Simulation summary

We ran DFT (PBEsol) on tetragonal BeGeNa$_{2}$Se$_{4}$ (I$\bar{4}$, No. 82) and found that its formation enthalpy is -0.74 eV per atom. We ran DFT (PBEsol) on monoclinic ordered PbS$_{0.5}$Se$_{0.5}$ (C2/m, No. 12) and found that its formation enthalpy is -0.55 eV per atom. We ran DFT (PBEsol) on tetragonal LaRhSi (P4/nmm, No. 129) and found that its formation enthalpy is -0.98 eV per atom. We ran hybrid DFT (HSE06) on tetragonal AgCuIn$_{2}$ (I4/mmm, No. 139) (remark: doubtful: it includes the strain energy of another functional's geometry) and found that its formation enthalpy is 0.05 eV per atom. When tetragonal CuGa$_{4}$Ni$_{2}$ (I4/mmm, No. 139) is calculated with hybrid DFT (HSE06), the formation enthalpy is -0.27 eV per atom. We ran SCAN+rVV10 on cubic GaTaTiW (F$\bar{4}$3m, No. 216) and found that its formation enthalpy is -0.23 eV per atom. When hexagonal BBaFO$_{3}$Zn (P$\bar{6}$, No. 174) is calculated with DFT (r2SCAN), the formation enthalpy is -2.81 eV per atom. When cubic CuNiTiZn (F$\bar{4}$3m, No. 216) is calculated with DFT (PBEsol), the formation enthalpy is -0.29 eV per atom. When Mg3N2 (cubic, Ia-3) is measured, the formation enthalpy is -461 kJ/mol. We ran hybrid DFT (HSE06) on rhombohedral trimagnesium dinitride (Mg$_{3}$N$_{2}$) (R$\bar{3}$c, No. 167) (remark: doubtful: it includes the strain energy of another functional's geometry) and found that its formation enthalpy is -0.72 eV per atom. We ran r2SCAN+rVV10 on orthorhombic OsTi$_{3}$ (Immm, No. 71) and found that its formation enthalpy is -0.45 eV per atom. We ran DFT (PBEsol) on trigonal AgScSe$_{2}$ (P3m1, No. 156) and found that its formation enthalpy is -1.06 eV per atom. We ran DFT (r2SCAN) on WTaRh6 (P-6m2) and found that its formation enthalpy is -0.46 eV per atom. When orthorhombic Ag$_{2}$PdSn (Amm2, No. 38) is calculated with hybrid DFT (HSE06) (remark: doubtful: it includes the strain energy of another functional's geometry), the formation enthalpy is -0.07 eV per atom. When hexagonal PtSiTi (P$\bar{6}$2m, No. 189) is calculated with DFT-LDA (remark: doubtful: it includes the strain energy of another functional's geometry), the formation enthalpy is -1.01 eV per atom. When trigonal La$_{3}$S$_{6}$Y (P3m1, No. 156) is calculated with LAK (remark: doubtful: it includes the strain energy of another functional's geometry), the formation enthalpy is -2.46 eV per atom. When K2RbScI6 (R3) is calculated with SevenNet-l3i5 (machine-learned potential), the formation enthalpy is -1.51 eV per atom.